Computed values

ScTa5Nb10C8 in No. 156 (middle impurity pair) was studied in r²SCAN+SOC (remark: doubtful: it includes the strain energy of another functional's geometry), where its defect–defect interaction energy (negative if attractive) equals 0.045 eV.
A neutral missing Sb atom (next to 2 S and 4 Te) in Sb6S2Te7 in No. 2 (supercell of 30 atoms) was studied in DFT (LDA), where its theoretical largest gap near E_F equals 0.211 eV and its theoretical HOMO-LUMO gap equals 0.000 eV.
A Cu dopant on a Nb site in B1 NbC (substituted fraction x = 1/16) was studied in DFT-HSE06, where its DOS near E_F (about ±0.4 eV) equals 0.319 states/eV per atom.
The (010) surface of CuGe2P3 in Cc (17.0 Å film) was studied in PBEsol+D3(BJ) (remark: doubtful: it includes the strain energy of another functional's geometry), where its E_surf equals 1.2 J/m².
Hg substituting for Ga in L12 Fe3Ga in Pm-3m (1 in 8) was studied in DFT-HSE06, where its substitution energy E_sub equals 1.2 eV.
Within DFT-PBEsol, a Ga dopant on a Sn site in ordered Sn0.25Si0.75 in No. 12 (12.5% Ga-doped) is found to have a DOS near E_F (about ±0.4 eV) of 0.163 states/eV per atom.
ordered Ta0.8Nb0.2C in No. 87 was studied in DFT-r2SCAN, where its unit-cell edge length a equals 7.059 angstrom, its lattice constant c equals 4.470 angstrom, its mass per unit volume equals 13.07 g/cm³, its average nearest-neighbor distance equals 2.223 angstrom and its shortest interatomic distance d_min equals 2.220 angstrom.
Within DFT-HSE06, Zr5Cu2Al(100) in No. 139 (4.3 Å thick film) is found to have a theoretical VBM–CBM gap of 0.0 eV.
A Ni dopant on a Rh site in arsenopyrite-type RhP2 (substituted fraction x = 1/12) was studied in DFT-r2SCAN, where its unit-cell edge length a equals 5.759 angstrom, its b-axis length equals 5.784 angstrom, its lattice constant c equals 5.838 angstrom, its avg. dopant–NN distance (6 neighbors) equals 2.316 angstrom and its ΔV/V (per-atom volumes) equals -0.517 %.
Within MS-PBEl, Cu2CoGeO5 in No. 12 (remark: doubtful: it includes the strain energy of another functional's geometry) is found to have an E_form of -0.9 eV atom⁻¹.
Sr2HfTe4 in No. 55 was studied in GLLB-SC, where its theoretical direct band gap equals 1.113 eV.
Within DFT-r2SCAN, a neutral missing Sc atom (next to 4 Ga and 4 Zn) in Sc3Zn2Ga in No. 123 (supercell of 24 atoms) is found to have an average outward breathing displacement of the defect's nearest neighbours of -0.227 angstrom and a maximum host-atom displacement Δr_max of 0.242 angstrom.
Within DFT-r2SCAN, Y2RhNiAl(100) in No. 44 (4.1 Å thick film) is found to have a WF of 3.2 eV.
Within DFT-PBEsol, diamond cubic Si(311) (slab thickness 13.1 Å, H-passivated) is found to have an IP of 4.8 eV.
An Y dopant on a Nb site in zeta-Nb2O5 (12.5% Y-doped) was studied in DFT-HSE06, where its total spin moment per cell equals 2 Bohr magnetons and its maximum local spin moment equals 0.624 Bohr magnetons.
ZrSn3TeS7 in No. 6 was studied in r²SCAN+D3(BJ), where its DOS near E_F (about ±0.4 eV) equals 0.115 states/eV per atom.
RbK2ReO4 in No. 82 was studied in SCAN+rVV10, where its E_form equals -1.8 eV atom⁻¹.
Within DFT-r2SCAN, Co3Ga4(0001) in No. 166 (19.2 Å thick film) is found to have an average nearest-neighbor distance of 2.410 angstrom, a z_max − z_min of the slab's atomic positions of 17.71 angstrom and a shortest interatomic distance d_min of 2.373 angstrom.
Within r²SCAN+rVV10, Ru substituting for Ta in Ta2O5 in Cmmm (1 in 8) is found to have a substitution energy E_sub of 8.1 eV.
Within DFT-r2SCAN, ordered Mg0.5Zn1.5LaIn2 in No. 21 is found to have a DOS near E_F (about ±0.4 eV) of 0.331 states/eV per atom.
The (110) surface of Mg4La2AuAg in Amm2 (9.9 Å film) was studied in DFT-HSE06, where its theoretical VBM–CBM gap equals 0.0 eV.
Pb substituting for Ta (site 2 of 5) in Ta11Nb in Cmmm (3.03% Pb) was studied in DFT-HSE06, where its DOS near E_F (about ±0.4 eV) equals 0.905 states/eV per atom.
Within HSE06+D3(BJ), O1-NiO2 is found to have a theoretical largest gap near E_F of 2.349 eV and a theoretical HOMO-LUMO gap of 2.349 eV.
A neutral missing Nb atom (13-fold site) in Nb6FeSn2 in No. 157 (supercell of 27 atoms) was studied in DFT-HSE06, where its DOS near E_F (about ±0.4 eV) equals 0.522 states/eV per atom.